gas-phase proton-transfer reaction SiH₂Cl₂ + N₂H₄ → SiH₂ClNHNH₂ + HCl / ωB97M-V//ωB97X-D3(BJ) (remark: this method missed its lab check on activation energies; the saddle lies below the separated products) / activation enthalpy at 298 K (from separated reactants, singlet path): 25.4 kJ/mol
Ga(CH₃)₃ + Si₂H₆ → Ga(SiH₃)(CH₃)₂ + SiH₃CH₃ (silylation, gas phase) / PW6B95-D3(BJ)//ωB97X-D3(BJ) (remark: not checked against measurements) / activation enthalpy at 298 K (from separated reactants, singlet path): 125.8 kJ/mol
the gas-phase reaction Ru(acac)3 + H2 → RuH(acac)2 + Hacac, acac: acetylacetonato / ωB97M(2)//PBE0-D3(BJ) (remark: not checked against measurements; the saddle lies below the separated products; oxidative addition wasn't searched) / activation enthalpy at 298 K (one step, from separated reactants): 115.0 kJ/mol
gas-phase reaction ReO3Et → ReO3H + C2H4 / r²SCAN-D4//PBE0-D3(BJ) (remark: not checked against measurements) / activation enthalpy at 298 K (one step): 241.9 kJ/mol
gas-phase reaction CoCp2 + Si(NH2)4 → Co(NHSi(NH2)3)Cp + CpH, second reactant: a molecular model of an amino group; surface modeled: silicon nitride / ωB97M-V//ωB97X-D3(BJ) (remark: not checked against measurements; another of the model's groups binds in the highest saddle, which may lie too low) / activation enthalpy at 298 K (from separated reactants, quartet path): 87.3 kJ/mol
gas-phase reaction SiMe3(NEt2) + H2O → SiMe3(OH) + HNEt2 / CCSD(T)//PBE0-D3(BJ) (remark: not checked against measurements; the barrier from the reactants' complex may be much higher) / activation enthalpy at 298 K (one step, from separated reactants): 86.9 kJ/mol
gas-phase reaction Ti(NEt2)4 → Ti(NHEt)(NEt2)3 + C2H4 / ωB97M(2)//PBE0-D3(BJ) (remark: not checked against measurements) / activation enthalpy at 298 K (one step): 260.5 kJ/mol
the gas-phase reaction TiEt4 + NH3 → TiEt3(NH2) + C2H6 / CCSD(T)//PBE0-D3(BJ) (remark: not checked against measurements; the barrier from the reactants' complex may be much higher) / activation enthalpy at 298 K (one step, from separated reactants): 39.4 kJ/mol
gas-phase reaction SiBr3N(CH3)2 → CH3NCH2 + SiHBr3 / CCSD(T)//PBE0-D3(BJ) (remark: the same calculation in ωB97M-V missed its lab check on main-group barriers) / activation enthalpy at 298 K (one step): 311.7 kJ/mol
gas-phase reaction Si(NHtBu)(OMe)3 → Si(NH2)(OMe)3 + Me2C=CH2 / ωB97M(2)//PBE0-D3(BJ) (remark: not checked against measurements) / activation enthalpy at 298 K (one step): 301.3 kJ/mol
the gas-phase reaction Sc(Me-amd)3 → Sc(CH3NC(CH2)NCH3)(Me-amd) + HMe-amd, HMe-amd: N,N'-dimethylacetamidine, Me-amd: N,N'-dimethylacetamidinate / optB88-vdW//PBE0-D3(BJ) (remark: the same calculation in ωB97M-V missed its lab check on main-group barriers; the saddle lies below the separated products) / activation enthalpy at 298 K (one step): 148.8 kJ/mol
the gas-phase reaction MoCl5 + NH3 → MoCl4(NH2) + HCl / ωB97M(2)//PBE0-D3(BJ) (remark: not checked against measurements; the barrier from the reactants' complex may be much higher) / activation enthalpy at 298 K (one step, from separated reactants): 21.9 kJ/mol
gas-phase abstraction Ir(EtCp)(chd) + H → Ir(cyclo[CH2CHCHCHCHCH])(EtCp) + H2, chd: 1,3-cyclohexadiene / ωB97M-V//ωB97X-D3(BJ) (remark: this method missed its lab check on activation energies) / activation enthalpy at 298 K (from separated reactants, doublet path): 16.3 kJ/mol
AlH(CH₃)₂ + Si₂H₆ → AlH(SiH₃)(CH₃) + SiH₃CH₃ (silylation, gas phase) / PBE0-D3(BJ)//ωB97X-D3(BJ) (remark: not checked against measurements) / activation enthalpy at 298 K (from separated reactants, singlet path): 106.9 kJ/mol
the gas-phase reaction CH3NC(CH3)NCO → CH3NCCH2 + NHCO / RPBE//ωB97M-V (remark: the same calculation in ωB97M-V missed its lab check on main-group barriers) / activation enthalpy at 298 K (one step): 155.7 kJ/mol
gas-phase reaction ZrCp2Me2 + H2O → ZrCp2Me(OH) + CH4 / PBE0-D3(BJ) (remark: not checked against measurements; the barrier from the reactants' complex may be much higher) / activation enthalpy at 298 K (one step, from separated reactants): 17.8 kJ/mol / activation entropy at 298 K and 1 bar (one step, from separated reactants): -169 J/(mol K)
gas-phase reaction Cu(dmap)2 + HF → CuF(dmap) + Hdmap, dmap: 1-dimethylamino-2-propoxo / ωB97M-V//PBE0-D3(BJ) (remark: not checked against measurements; the saddle lies below the separated products; the reactants first form a complex; the barrier from the reactants' complex may be much higher) / activation enthalpy at 298 K (one step, from separated reactants): -60.4 kJ/mol / Gibbs energy of activation at 298 K and 1 bar (one step, from separated reactants): -16 kJ/mol / Gibbs energy of activation at 500 K and 1 bar (one step, from separated reactants): 16 kJ/mol / Gibbs energy of activation at 700 K and 1 bar (one step, from separated reactants): 47 kJ/mol
metathesis reaction SiH₂Cl₂ + AlI₃ → SiHCl₂I + AlHI₂ in the gas phase / PW6B95-D3(BJ)//ωB97X-D3(BJ) (remark: not checked against measurements; the saddle lies below the separated products) / activation enthalpy at 298 K (from separated reactants, singlet path): 63.0 kJ/mol
the gas-phase ligand exchange WCl6 + Si2H6 → WHCl5 + SiH3SiH2Cl / PW6B95-D3(BJ)//ωB97X-D3(BJ) (remark: not checked against measurements; part of the path wasn't followed, so the barrier may be higher) / activation enthalpy at 298 K (from separated reactants, singlet path): 77.3 kJ/mol
gas-phase reaction Hf(NHtBu)4 → Hf(NH2)(NHtBu)3 + Me2C=CH2 / r²SCAN-D4//PBE0-D3(BJ) (remark: not checked against measurements) / activation enthalpy at 298 K (one step): 279.6 kJ/mol
gas-phase reaction SiH3(CH2SiMe3) → SiH2 + SiMe4 / CCSD(T)//PBE0-D3(BJ) (remark: the same calculation in ωB97M-V missed its lab check) / activation enthalpy at 298 K (one step): 289.3 kJ/mol
gas-phase reaction MoO2Br2 + Si(OH)(NH2)3 → MoO(OSi(NH2)3)(OH)Br2, second reactant: a molecular model of a silanol on nitride; surface modeled: silicon nitride / r²SCAN-D4//ωB97X-D3(BJ) (remark: not checked against measurements; another of the model's groups binds in the highest saddle, which may lie too low; part of the path wasn't followed, so the barrier may be higher) / activation enthalpy at 298 K (from separated reactants, singlet path): 3.8 kJ/mol
gas-phase reaction Pb(OtBu)4 → Pb(OH)(OtBu)3 + Me2C=CH2 / ωB97M-V (remark: not checked against measurements) / activation enthalpy at 298 K (one step): 234.6 kJ/mol / Gibbs energy of activation at 298 K and 1 bar (one step): 227 kJ/mol / Gibbs energy of activation at 500 K and 1 bar (one step): 221 kJ/mol / Gibbs energy of activation at 700 K and 1 bar (one step): 216 kJ/mol / activation entropy at 298 K and 1 bar (one step): 27 J/(mol K)
gas-phase reaction CH3NHCH2CH2N(CH3)CH3 → CH3N(CH3)CHCH2 + CH3NH2 / rev-vdW-DF2//PBE0-D3(BJ) (remark: the same calculation in ωB97M-V missed its lab check on main-group barriers) / activation enthalpy at 298 K (one step): 238.3 kJ/mol
gas-phase reaction ZnMe(NiPr2) → ZnMe(NHiPr) + propene / CCSD(T)//PBE0-D3(BJ) (remark: not checked against measurements) / activation enthalpy at 298 K (one step): 256.5 kJ/mol
gas-phase reaction between AlCl₃ and SiH₃ yielding AlCl₂ and SiH₃Cl by abstraction / CCSD(T)//ωB97X-D3(BJ) (remark: the same calculation in ωB97M-V missed its lab check on activation energies; the saddle lies below the separated products) / activation enthalpy at 298 K (from separated reactants, doublet path): 31.0 kJ/mol
the gas-phase protolysis AlH(CH3)2 + N2H4 → AlH(NH2NH)(CH3) + CH4 / PBE0-D3(BJ)//ωB97X-D3(BJ) (remark: the same calculation in ωB97M-V missed its lab check on activation energies) / activation enthalpy at 298 K (from separated reactants, singlet path): 2.3 kJ/mol
gas-phase reaction CH3NC(CH3)NCH2 → CH3NCCH2 + CH2NH / RPBE//PBE0-D3(BJ) (remark: the same calculation in ωB97M-V missed its lab check on main-group barriers) / activation enthalpy at 298 K (one step): 253.4 kJ/mol
the gas-phase oxidative addition RhCp(CO) + CH3CH2I → Rh(C2H5)CpI(CO) / r²SCAN-D4//ωB97X-D3(BJ) (remark: the same calculation in ωB97M-V missed its lab check on activation energies; backside and radical paths weren't searched) / activation enthalpy at 298 K (from separated reactants, singlet path): -47.6 kJ/mol
the gas-phase oxidative addition Ru(Me-amd)2(CO) + NH3 → RuH(Me-amd)2(NH2)(CO), Me-amd: N,N'-dimethylacetamidinate / PBE0-D3(BJ)//ωB97X-D3(BJ) (remark: the same calculation in ωB97M-V missed its lab check on activation energies) / activation enthalpy at 298 K (from separated reactants, singlet path): 86.2 kJ/mol
gas-phase abstraction Pt(MeCp)(CH3)3 + H → Pt(MeCp)(CH2)(CH3)2 + H2 / ωB97M-V//ωB97X-D3(BJ) (remark: this method missed its lab check on activation energies) / activation enthalpy at 298 K (from separated reactants, doublet path): 26.9 kJ/mol
the gas-phase reaction SnH3Et → SnH4 + C2H4 / PBE0-D3(BJ) (remark: not checked against measurements) / activation enthalpy at 298 K (one step): 342.0 kJ/mol / activation entropy at 298 K and 1 bar (one step): -6 J/(mol K)